Relaxed structures from a DFT study of Hf on Al's site next to La on Al's site in Al2O3 (R-3c)

They can include metastable forms and reference structures, such as a clean host or a free molecule. Learned potentials proposed many of the starting structures, and made any amorphous part.

A periodic cell (Al74HfLaO114, net moment 1 μB), relaxed in DD-r2SCAN (32.2% exact exchange):
190
Lattice="4.7188 10.8976 -4.2966 7.0782 -9.5354 -4.2966 -11.797 -1.3622 -4.2966" pbc="T T T"
O -0.732 -1.48 -11.829
O 1.638 0.116 -11.801
O -0.886 1.36 -11.797
Al 0 -0.029 -10.993
Al -0.008 -2.748 -10.522
Al -2.353 1.37 -10.506
Al 2.359 1.362 -10.51
O -1.637 -5.338 -9.657
O -3.799 -4.09 -9.674
O 0.905 -4.104 -9.672
O 3.075 -2.853 -9.673
O -1.639 -2.845 -9.675
O -3.983 -1.261 -9.685
O 0.697 -1.281 -9.728
O 5.456 -1.254 -9.678
O -1.455 -0.012 -9.678
O 5.478 1.245 -9.728
O -3.967 1.254 -9.65
O -1.649 2.849 -9.673
O -3.805 4.091 -9.658
O 0.901 4.122 -9.728
O -1.648 5.354 -9.672
O 3.246 0.025 -9.574
O 0.758 1.262 -9.574
O 3.073 2.798 -9.574
Al -0.007 -5.457 -8.828
Al -4.719 -5.443 -8.832
Al -2.387 -1.392 -8.839
Al 2.315 -1.447 -8.841
Al 7.117 -1.372 -8.839
Al -4.696 2.723 -8.815
Al 4.813 2.728 -8.841
Al -0.051 2.804 -8.841
Al -2.363 6.821 -8.828
Al 2.358 -4.152 -8.35
Al -2.361 -4.094 -8.363
Al -0.106 -0.056 -8.388
Al 4.819 -0.064 -8.388
Al -4.71 0.005 -8.352
Al 9.444 0.003 -8.363
Al -2.416 4.119 -8.35
Al 2.363 4.206 -8.388
Al -4.716 -8.164 -8.345
Al -4.729 8.171 -8.345
O -0.921 -9.537 -7.504
O -3.078 -8.289 -7.504
O -5.445 -6.696 -7.517
O -0.738 -6.724 -7.5
O 1.433 -5.491 -7.521
O -3.275 -5.438 -7.532
O -5.445 -4.206 -7.519
O -0.73 -4.22 -7.52
O 3.996 -4.206 -7.515
O 1.645 -2.771 -7.485
O -3.099 -2.635 -7.53
O 6.361 -2.616 -7.527
O -5.578 -1.4 -7.528
O -0.978 -1.408 -7.535
O 3.799 -1.38 -7.536
O 8.549 -1.366 -7.53
O 1.407 -0.509 -7.547
O -3.087 -0.115 -7.527
O 6.426 -0.143 -7.535
O -5.426 1.484 -7.511
O -0.735 1.486 -7.536
O 4.456 1.473 -7.547
O 8.737 1.478 -7.52
O -3.282 2.728 -7.515
O 6.295 2.81 -7.485
O 1.214 3.122 -7.547
O -5.432 3.982 -7.506
O -0.864 4.047 -7.485
O 4.014 3.98 -7.536
O 8.756 3.986 -7.521
O -7.792 5.561 -7.519
O -3.113 5.59 -7.521
O 1.628 5.637 -7.535
O -5.636 6.806 -7.517
O -0.93 6.828 -7.52
O -3.095 8.087 -7.5
La 2.359 1.362 -7.121
Al -7.068 -6.804 -6.675
Al -2.385 -6.797 -6.697
Al 2.359 -6.824 -6.675
Al -4.713 -2.742 -6.683
Al -0.016 -2.748 -6.689
Al 4.733 -2.736 -6.682
Al 9.449 -2.711 -6.683
Al -7.048 1.384 -6.66
Al -2.377 1.355 -6.682
Al 7.106 1.36 -6.689
Al -4.731 5.455 -6.675
Al -0.013 5.474 -6.689
Al 4.721 5.467 -6.682
Al -2.335 9.55 -6.697
Al 2.383 -9.531 -6.225
Al 0.003 -5.459 -6.21
Al -4.736 -5.431 -6.225
Al 4.712 -5.448 -6.2
Al 2.344 -1.499 -6.189
Al -7.053 -1.365 -6.194
Al -2.385 -1.377 -6.223
Al 7.103 -1.376 -6.223
Al -9.448 2.747 -6.194
Al -4.715 2.729 -6.2
Al -0.111 2.805 -6.189
Al 4.844 2.78 -6.189
Al -2.37 6.813 -6.21
Al 2.358 6.839 -6.223
Al 7.08 6.805 -6.2
O 3.101 -8.061 -5.375
O 0.932 -6.809 -5.377
O 5.633 -6.807 -5.358
O 3.085 -5.562 -5.362
O -1.643 -5.546 -5.381
O -8.719 -3.978 -5.358
O -4.005 -3.97 -5.378
O 0.709 -4.003 -5.354
O 5.448 -3.991 -5.369
O 3.29 -2.79 -5.359
O -6.164 -2.725 -5.361
O -1.461 -2.732 -5.388
O -8.717 -1.471 -5.377
O -4.003 -1.477 -5.377
O 0.694 -1.517 -5.354
O 5.483 -1.516 -5.377
O -1.696 0.095 -5.377
O -8.525 1.359 -5.377
O -3.821 1.363 -5.369
O 5.685 1.36 -5.354
O -6.353 2.611 -5.358
O -1.703 2.632 -5.359
O -4.001 4.195 -5.362
O 0.698 4.244 -5.354
O 5.489 4.245 -5.359
O -1.463 5.473 -5.354
O 3.289 5.506 -5.377
O 0.723 6.717 -5.388
O 5.45 6.714 -5.369
O 3.081 8.291 -5.377
O 0.923 9.539 -5.378
O 7.797 -5.55 -5.34
O 3.197 -0.134 -5.341
O -6.346 0.109 -5.34
O 0.644 1.384 -5.341
O 3.236 2.836 -5.341
Al 4.728 -8.176 -4.532
Al 2.347 -4.106 -4.518
Al -2.372 -4.048 -4.542
Al 4.813 -0.066 -4.526
Al -9.438 0 -4.549
Al -4.714 -0.004 -4.536
Al -0.105 -0.049 -4.526
Al -2.371 4.107 -4.518
Al 2.369 4.201 -4.526
Al 4.713 8.17 -4.536
Al 2.415 -6.779 -4.054
Al 4.714 -2.751 -4.051
Al -4.725 -2.72 -4.066
Al -0.001 -2.735 -4.056
Al -2.381 1.379 -4.051
Hf 2.359 1.362 -4.124
Al -0.009 5.454 -4.056
Al 4.743 5.458 -4.051
Al -7.072 1.354 -4.048
O 1.644 -5.334 -3.218
O -0.916 -4.081 -3.23
O 3.805 -4.099 -3.209
O 1.638 -2.855 -3.214
O -3.093 -2.811 -3.233
O -5.432 -1.256 -3.236
O -0.783 -1.282 -3.231
O 4.022 -1.281 -3.183
O 1.332 -0.155 -3.195
O -3.28 0.007 -3.222
O -0.762 1.243 -3.183
O 4.186 1.231 -3.195
O -5.437 1.251 -3.221
O -3.093 2.84 -3.209
O 1.559 3.01 -3.195
O -0.932 4.095 -3.214
O 3.816 4.124 -3.183
O 1.641 5.405 -3.231
Al -2.378 -1.359 -2.386
Al 2.363 -1.4 -2.364
Al -0.035 2.74 -2.364
Al -0.016 -0.021 -1.897
O -1.638 -0.111 -1.064
O 0.725 1.473 -1.081
O 0.907 -1.37 -1.043

A periodic cell (Al74HfLaO114, charge -1, net moment 2 μB), relaxed in DD-r2SCAN (32.2% exact exchange):
190
Lattice="4.7188 10.8976 -4.2966 7.0782 -9.5354 -4.2966 -11.797 -1.3622 -4.2966" pbc="T T T"
O -0.722 -1.45 -11.811
O 1.638 0.12 -11.813
O -0.919 1.375 -11.796
Al 0.001 0.007 -10.982
Al 0.006 -2.713 -10.498
Al -2.351 1.365 -10.499
Al 2.363 1.357 -10.516
O 0.905 -4.089 -9.658
O -1.625 -2.825 -9.655
O 3.05 -2.828 -9.681
O -3.95 -1.268 -9.687
O 0.717 -1.243 -9.672
O 5.462 -1.247 -9.692
O -1.441 0.002 -9.667
O 3.277 -0.024 -9.716
O 5.466 1.241 -9.729
O -3.977 1.253 -9.67
O 0.731 1.263 -9.657
O -1.64 2.834 -9.68
O 3.08 2.839 -9.675
O -3.793 4.079 -9.67
O -1.645 5.346 -9.661
O -1.658 -5.315 -9.62
O -3.816 -4.045 -9.604
O 0.92 4.086 -9.646
Al 2.358 -1.363 -8.852
Al 4.725 2.683 -8.891
Al -0.011 -5.453 -8.83
Al -4.733 -5.424 -8.798
Al -2.346 -1.367 -8.828
Al 7.097 -1.374 -8.83
Al -4.711 2.718 -8.821
Al -0.014 2.735 -8.84
Al -2.354 6.819 -8.83
Al 2.341 -4.092 -8.353
Al 4.752 -0.055 -8.413
Al -4.71 -0.013 -8.359
Al -0.007 -0.002 -8.366
Al 9.452 0.006 -8.36
Al -2.379 4.093 -8.367
Al 2.374 4.082 -8.357
Al -4.725 8.185 -8.357
Al -4.718 -8.152 -8.316
Al -2.363 -4.091 -8.338
O 4.052 1.416 -7.705
O 3.81 -1.404 -7.575
O 1.639 -0.145 -7.567
O -0.762 1.469 -7.553
O 6.217 2.699 -7.553
O -0.756 3.969 -7.573
O -0.917 -9.529 -7.529
O -3.08 -8.281 -7.499
O -5.452 -6.698 -7.473
O -0.726 -6.704 -7.511
O 1.435 -5.45 -7.508
O -3.277 -5.436 -7.475
O -5.448 -4.206 -7.496
O -0.726 -4.202 -7.505
O 3.954 -4.192 -7.497
O -3.059 -2.62 -7.5
O 1.618 -2.627 -7.522
O 6.337 -2.595 -7.509
O -5.55 -1.42 -7.54
O -0.91 -1.358 -7.521
O 8.533 -1.348 -7.52
O -3.082 -0.122 -7.527
O 6.376 -0.124 -7.541
O -5.409 1.487 -7.52
O 8.734 1.473 -7.525
O -3.271 2.727 -7.521
O 1.469 2.732 -7.468
O -5.399 3.993 -7.507
O 4.009 3.995 -7.486
O 8.708 3.976 -7.518
O -7.781 5.613 -7.487
O -3.093 5.573 -7.531
O -5.619 6.832 -7.493
O -0.922 6.815 -7.522
O -3.079 8.077 -7.535
O -7.875 2.869 -7.36
O 1.649 5.519 -7.437
Al 2.455 1.258 -6.799
Al -7.079 -6.82 -6.676
Al -2.36 -6.808 -6.68
Al 2.346 -6.817 -6.688
Al -4.693 -2.745 -6.68
Al -0.017 -2.731 -6.682
Al 4.709 -2.725 -6.682
Al 9.439 -2.694 -6.653
Al -2.4 1.343 -6.685
Al 7.134 1.316 -6.689
Al -7.05 1.415 -6.671
Al -0.084 5.443 -6.667
Al -4.713 5.464 -6.673
Al 4.77 5.524 -6.684
Al -2.35 9.55 -6.714
Al 4.896 2.691 -6.303
Al 2.37 -9.533 -6.222
Al -4.724 -5.457 -6.187
Al 0 -5.449 -6.206
Al 4.677 -5.426 -6.197
Al -7.029 -1.359 -6.211
Al -2.363 -1.369 -6.209
Al 2.345 -1.436 -6.224
Al 7.087 -1.373 -6.204
Al -4.71 2.734 -6.197
Al -0.11 2.658 -6.245
Al -9.501 2.776 -6.204
Al -2.399 6.844 -6.212
Al 7.134 6.833 -6.202
Al 2.366 6.895 -6.222
O 3.399 2.217 -5.638
O 0.816 1.295 -5.474
O 3.082 -8.063 -5.373
O 0.906 -6.82 -5.368
O -1.636 -5.565 -5.355
O 3.062 -5.564 -5.362
O 0.724 -3.983 -5.373
O -8.688 -3.947 -5.377
O 3.272 -2.762 -5.374
O -6.148 -2.728 -5.368
O -1.453 -2.729 -5.389
O -3.985 -1.486 -5.362
O 0.705 -1.491 -5.378
O 5.458 -1.498 -5.376
O -8.717 -1.445 -5.4
O 3.143 -0.073 -5.449
O -1.667 0.1 -5.375
O -3.829 1.346 -5.376
O 5.734 1.312 -5.41
O -8.523 1.369 -5.378
O -1.72 2.587 -5.382
O -4.006 4.205 -5.362
O 0.273 4.181 -5.386
O 5.442 4.196 -5.366
O 3.512 5.821 -5.392
O 0.731 6.675 -5.358
O 3.087 8.347 -5.372
O 0.912 9.533 -5.38
O 5.586 -6.792 -5.34
O 7.757 -5.529 -5.257
O -3.987 -3.993 -5.344
O 5.429 -3.974 -5.35
O -6.335 0.108 -5.337
O -6.319 2.612 -5.325
O -1.565 5.536 -5.339
O 5.585 6.76 -5.332
La 2.392 3.994 -4.92
Al 4.765 -0.03 -4.566
Al 4.71 -8.166 -4.522
Al -2.339 -4.084 -4.535
Al 2.349 -4.091 -4.526
Al -9.45 0.018 -4.546
Al -4.72 -0.011 -4.533
Al -0.042 -0.021 -4.527
Al -2.376 4.102 -4.532
Al 4.73 8.178 -4.526
Al 2.368 -6.809 -4.073
Al -4.717 -2.731 -4.063
Al 0.004 -2.705 -4.069
Al 4.715 -2.727 -4.055
Al -7.073 1.359 -4.065
Al -2.384 1.371 -4.063
Hf 2.395 1.418 -3.995
Al -0.059 5.456 -3.998
Al 4.78 5.524 -4.009
O -0.901 -4.058 -3.277
O 1.656 -5.341 -3.224
O 3.812 -4.09 -3.213
O -3.091 -2.841 -3.216
O 1.645 -2.843 -3.228
O -5.431 -1.263 -3.237
O -0.797 -1.277 -3.241
O 4.007 -1.256 -3.22
O -3.288 0.004 -3.224
O -5.443 1.249 -3.213
O 4.276 1.231 -3.192
O -0.767 1.258 -3.211
O -3.113 2.834 -3.222
O -0.998 4.108 -3.176
O 1.282 -0.145 -3.144
O 1.53 5.452 -3.094
O 1.451 2.932 -2.973
Al 2.358 -1.369 -2.379
Al -2.379 -1.344 -2.387
Al -0.116 2.734 -2.3
Al -0.027 -0.019 -1.879
O -1.657 -0.089 -1.07
O 0.911 -1.368 -1.03
O 0.671 1.456 -1.012

A periodic cell (Al74HfLaO114, charge +1), relaxed in r2SCAN:
190
Lattice="4.7594 10.9914 -4.332 7.1392 -9.6175 -4.332 -11.8986 -1.3739 -4.332" pbc="T T T"
O -0.738 -1.497 -11.929
O 1.651 0.118 -11.895
O -0.893 1.372 -11.89
Al -0.006 -0.036 -11.089
Al -0.012 -2.776 -10.606
Al -2.376 1.383 -10.589
Al 2.379 1.374 -10.611
O -3.835 -4.129 -9.758
O 0.915 -4.14 -9.751
O -1.657 -2.872 -9.756
O 3.103 -2.879 -9.751
O -4.026 -1.271 -9.762
O 0.699 -1.291 -9.806
O 5.502 -1.267 -9.756
O -1.469 -0.011 -9.756
O 5.527 1.251 -9.806
O -1.666 2.873 -9.751
O 0.912 4.161 -9.806
O -1.663 5.399 -9.751
O -1.649 -5.385 -9.739
O -4.008 1.262 -9.73
O -3.842 4.123 -9.737
O 3.263 0.029 -9.64
O 0.773 1.281 -9.64
O 3.102 2.811 -9.64
Al -4.763 -5.489 -8.908
Al -0.006 -5.499 -8.9
Al 2.326 -1.473 -8.915
Al -2.414 -1.407 -8.916
Al 7.184 -1.387 -8.916
Al -4.744 2.744 -8.891
Al -0.059 2.843 -8.915
Al 4.871 2.751 -8.915
Al -2.38 6.876 -8.9
Al -0.122 -0.063 -8.456
Al 4.874 -0.074 -8.456
Al 2.385 4.258 -8.456
Al -4.76 -8.234 -8.402
Al 2.381 -4.19 -8.415
Al -2.383 -4.127 -8.43
Al -4.75 0.007 -8.417
Al 9.524 0 -8.43
Al -2.44 4.154 -8.415
Al -4.769 8.239 -8.402
O -0.928 -9.62 -7.563
O -3.104 -8.359 -7.563
O -5.493 -6.751 -7.58
O -0.746 -6.783 -7.558
O -3.307 -5.483 -7.597
O 1.446 -5.538 -7.581
O -0.738 -4.256 -7.581
O -5.496 -4.235 -7.583
O 4.032 -4.241 -7.575
O -3.132 -2.655 -7.595
O 6.412 -2.638 -7.588
O -5.651 -1.397 -7.586
O -0.989 -1.424 -7.596
O 3.823 -1.376 -7.587
O 8.623 -1.385 -7.595
O 1.405 -0.514 -7.599
O -3.112 -0.113 -7.588
O 6.487 -0.144 -7.596
O -5.478 1.493 -7.568
O -0.724 1.498 -7.587
O 4.501 1.474 -7.599
O 8.813 1.489 -7.581
O -3.31 2.75 -7.575
O 1.231 3.161 -7.598
O -5.482 4.011 -7.568
O 4.039 3.999 -7.587
O 8.831 4.021 -7.581
O -7.864 5.601 -7.583
O -3.139 5.638 -7.581
O 1.64 5.69 -7.596
O -5.687 6.862 -7.58
O -0.938 6.888 -7.581
O -3.122 8.159 -7.558
O 1.66 -2.789 -7.549
O 6.344 2.833 -7.549
O -0.867 4.078 -7.549
La 2.379 1.374 -7.379
Al -2.409 -6.847 -6.757
Al -2.346 9.631 -6.757
Al -7.13 -6.861 -6.732
Al 2.383 -6.883 -6.732
Al -4.758 -2.759 -6.743
Al -0.015 -2.774 -6.747
Al 4.768 -2.757 -6.741
Al 9.526 -2.741 -6.743
Al -7.101 1.413 -6.7
Al -2.392 1.371 -6.741
Al 7.169 1.374 -6.747
Al -4.773 5.499 -6.732
Al -0.016 5.521 -6.747
Al 4.762 5.507 -6.741
Al 2.409 -9.614 -6.274
Al -4.778 -5.472 -6.274
Al 0.006 -5.505 -6.257
Al -2.405 -1.388 -6.275
Al 7.162 -1.389 -6.275
Al -2.391 6.868 -6.257
Al 2.38 6.897 -6.275
Al 4.749 -5.49 -6.248
Al 2.359 -1.484 -6.239
Al -7.11 -1.38 -6.233
Al -9.529 2.776 -6.233
Al -4.75 2.753 -6.248
Al -0.085 2.82 -6.239
Al 4.864 2.785 -6.239
Al 7.139 6.858 -6.248
O 3.127 -8.129 -5.419
O 0.941 -6.865 -5.419
O 5.68 -6.869 -5.402
O -1.655 -5.593 -5.424
O 3.112 -5.605 -5.405
O 7.862 -5.604 -5.387
O -8.791 -4.012 -5.402
O -4.039 -4 -5.424
O 0.717 -4.031 -5.398
O 5.488 -4.018 -5.412
O 3.312 -2.785 -5.398
O -6.219 -2.75 -5.407
O -1.468 -2.748 -5.43
O -8.789 -1.48 -5.419
O -4.039 -1.485 -5.426
O 0.71 -1.52 -5.386
O 5.517 -1.517 -5.429
O 3.182 -0.026 -5.407
O -6.405 0.114 -5.387
O -1.693 0.102 -5.429
O -8.603 1.372 -5.419
O -3.845 1.377 -5.412
O 0.765 1.378 -5.407
O 5.72 1.375 -5.386
O -6.409 2.636 -5.401
O -1.688 2.645 -5.398
O 3.19 2.769 -5.407
O -4.03 4.229 -5.405
O 0.708 4.266 -5.386
O 5.514 4.261 -5.398
O -1.47 5.516 -5.398
O 3.314 5.536 -5.429
O 0.733 6.766 -5.43
O 5.494 6.762 -5.412
O 3.112 8.361 -5.426
O 0.935 9.619 -5.424
Al 4.765 -8.247 -4.568
Al -2.392 -4.076 -4.584
Al 2.368 -4.134 -4.559
Al 4.849 -0.063 -4.582
Al -9.519 0 -4.576
Al -4.752 -0.001 -4.576
Al -0.099 -0.047 -4.582
Al -2.385 4.137 -4.559
Al 2.388 4.231 -4.582
Al 4.754 8.237 -4.576
Al 2.437 -6.835 -4.083
Al 0.001 -2.76 -4.085
Al 4.753 -2.771 -4.082
Al -4.763 -2.743 -4.098
Al -7.131 1.368 -4.07
Al -2.397 1.39 -4.082
Hf 2.379 1.374 -4.107
Al -0.012 5.5 -4.085
Al 4.782 5.502 -4.082
O -0.922 -4.119 -3.256
O -3.113 -2.831 -3.263
O -5.475 -1.265 -3.265
O -0.764 -1.278 -3.254
O -3.3 0.007 -3.251
O 1.654 5.422 -3.254
O 1.656 -5.379 -3.243
O 3.834 -4.129 -3.236
O 1.652 -2.873 -3.236
O 4.045 -1.271 -3.229
O 1.388 -0.116 -3.201
O -5.48 1.261 -3.248
O -0.744 1.254 -3.229
O 4.165 1.261 -3.201
O -3.113 2.865 -3.236
O 1.584 2.977 -3.201
O -0.935 4.127 -3.236
O 3.837 4.138 -3.229
Al -2.391 -1.371 -2.411
Al 2.394 -1.427 -2.368
Al -0.053 2.762 -2.368
Al -0.02 -0.023 -1.901
O 0.921 -1.38 -1.055
O -1.652 -0.11 -1.075
O 0.733 1.481 -1.087

A periodic cell (Al74HfLaO114, net moment 1 μB), relaxed in r2SCAN:
190
Lattice="4.7594 10.9914 -4.332 7.1392 -9.6175 -4.332 -11.8986 -1.3739 -4.332" pbc="T T T"
O -0.738 -1.493 -11.927
O 1.653 0.117 -11.899
O -0.895 1.372 -11.894
Al 0 -0.03 -11.086
Al -0.009 -2.772 -10.607
Al -2.373 1.381 -10.59
Al 2.379 1.374 -10.592
O -3.832 -4.126 -9.754
O 0.913 -4.139 -9.751
O -1.653 -2.87 -9.755
O 3.101 -2.877 -9.753
O -4.018 -1.272 -9.765
O 0.703 -1.292 -9.809
O 5.503 -1.265 -9.757
O -1.467 -0.012 -9.757
O 5.526 1.255 -9.809
O -1.663 2.874 -9.753
O 0.909 4.158 -9.809
O -1.662 5.4 -9.751
O -1.652 -5.384 -9.737
O 3.275 0.023 -9.657
O -4.002 1.264 -9.729
O 0.761 1.273 -9.657
O 3.101 2.825 -9.657
O -3.837 4.127 -9.737
Al -4.759 -5.49 -8.908
Al -0.007 -5.503 -8.903
Al 2.335 -1.456 -8.917
Al -2.408 -1.403 -8.914
Al 7.178 -1.383 -8.914
Al -4.737 2.747 -8.89
Al -0.049 2.827 -8.917
Al 4.852 2.75 -8.917
Al -2.383 6.879 -8.903
Al -0.105 -0.055 -8.455
Al 4.858 -0.064 -8.455
Al 2.384 4.239 -8.455
Al -4.757 -8.235 -8.411
Al 2.378 -4.187 -8.416
Al -2.381 -4.129 -8.43
Al -4.752 0.005 -8.42
Al 9.525 0.002 -8.43
Al -2.436 4.155 -8.416
Al -4.769 8.242 -8.411
O -0.929 -9.619 -7.567
O -3.105 -8.361 -7.567
O -5.492 -6.753 -7.58
O -0.745 -6.781 -7.562
O -3.304 -5.485 -7.595
O 1.445 -5.537 -7.582
O -0.736 -4.255 -7.582
O -5.492 -4.242 -7.581
O 4.031 -4.243 -7.576
O -3.126 -2.657 -7.592
O 6.416 -2.64 -7.588
O -5.63 -1.409 -7.589
O -0.986 -1.419 -7.596
O 3.831 -1.392 -7.597
O 8.623 -1.379 -7.592
O 1.421 -0.513 -7.612
O -3.115 -0.116 -7.588
O 6.48 -0.145 -7.596
O -5.475 1.496 -7.573
O -0.742 1.499 -7.597
O 4.492 1.487 -7.612
O 8.812 1.49 -7.582
O -3.311 2.751 -7.576
O 1.225 3.147 -7.612
O -5.478 4.017 -7.567
O 4.048 4.014 -7.597
O 8.831 4.02 -7.582
O -7.86 5.609 -7.581
O -3.139 5.638 -7.582
O 1.643 5.685 -7.596
O -5.685 6.864 -7.58
O -0.938 6.886 -7.582
O -3.121 8.156 -7.562
O 1.659 -2.794 -7.546
O 6.349 2.834 -7.546
O -0.87 4.081 -7.546
La 2.379 1.374 -7.168
Al -2.406 -6.856 -6.754
Al -2.355 9.633 -6.754
Al -7.128 -6.863 -6.732
Al 2.379 -6.883 -6.732
Al -4.754 -2.764 -6.74
Al -0.016 -2.771 -6.747
Al 4.774 -2.76 -6.739
Al 9.529 -2.735 -6.74
Al -7.111 1.396 -6.718
Al -2.398 1.367 -6.739
Al 7.166 1.371 -6.747
Al -4.772 5.502 -6.732
Al -0.012 5.521 -6.747
Al 4.762 5.514 -6.739
Al 2.404 -9.613 -6.275
Al -4.776 -5.477 -6.275
Al 0.003 -5.506 -6.258
Al -2.405 -1.389 -6.272
Al 7.163 -1.388 -6.272
Al -2.39 6.872 -6.258
Al 2.379 6.898 -6.272
Al 4.753 -5.496 -6.249
Al 2.365 -1.509 -6.241
Al -7.116 -1.377 -6.242
Al -9.528 2.77 -6.242
Al -4.757 2.752 -6.249
Al -0.11 2.827 -6.241
Al 4.883 2.803 -6.241
Al 7.141 6.864 -6.249
O 3.127 -8.131 -5.419
O 0.94 -6.867 -5.421
O 5.682 -6.866 -5.402
O -1.657 -5.594 -5.425
O 3.112 -5.611 -5.405
O 7.865 -5.6 -5.386
O -8.794 -4.011 -5.402
O -4.039 -4.004 -5.423
O 0.715 -4.037 -5.397
O 5.495 -4.025 -5.413
O -1.473 -2.755 -5.433
O 3.318 -2.813 -5.403
O -6.217 -2.748 -5.405
O -8.792 -1.484 -5.42
O -4.038 -1.489 -5.422
O 0.701 -1.528 -5.397
O 5.529 -1.528 -5.421
O 3.221 -0.136 -5.376
O -6.402 0.11 -5.386
O -1.709 0.097 -5.421
O -8.598 1.371 -5.42
O -3.854 1.375 -5.413
O 0.651 1.4 -5.376
O 5.731 1.371 -5.397
O -6.408 2.633 -5.402
O -1.716 2.654 -5.403
O 3.266 2.857 -5.376
O -4.036 4.231 -5.405
O 0.706 4.278 -5.397
O 5.536 4.28 -5.403
O -1.474 5.52 -5.397
O 3.317 5.553 -5.421
O 0.73 6.774 -5.433
O 5.497 6.771 -5.413
O 3.108 8.362 -5.422
O 0.931 9.621 -5.423
Al 4.769 -8.246 -4.571
Al -2.392 -4.084 -4.582
Al 2.367 -4.141 -4.558
Al 4.852 -0.067 -4.564
Al -9.519 0 -4.587
Al -4.755 -0.004 -4.576
Al -0.105 -0.048 -4.564
Al -2.391 4.141 -4.558
Al 2.39 4.236 -4.564
Al 4.754 8.241 -4.576
Hf 2.379 1.374 -4.171
Al 2.436 -6.838 -4.084
Al 0 -2.758 -4.088
Al 4.755 -2.775 -4.082
Al -4.766 -2.743 -4.098
Al -7.133 1.367 -4.079
Al -2.401 1.39 -4.082
Al -0.009 5.5 -4.088
Al 4.784 5.505 -4.082
O -0.923 -4.115 -3.256
O -3.118 -2.835 -3.26
O -5.479 -1.267 -3.263
O -0.786 -1.291 -3.257
O 1.654 5.447 -3.257
O 1.658 -5.379 -3.245
O 3.837 -4.134 -3.235
O 1.653 -2.877 -3.241
O 4.059 -1.293 -3.207
O 1.35 -0.144 -3.221
O -3.308 0.006 -3.249
O 4.208 1.241 -3.221
O -5.483 1.262 -3.248
O -0.77 1.253 -3.207
O -3.12 2.865 -3.235
O 1.579 3.024 -3.221
O -0.939 4.128 -3.241
O 3.849 4.161 -3.207
Al -2.397 -1.371 -2.408
Al 2.384 -1.41 -2.386
Al -0.034 2.761 -2.386
Al -0.015 -0.019 -1.91
O 0.916 -1.381 -1.054
O -1.652 -0.113 -1.073
O 0.731 1.486 -1.088
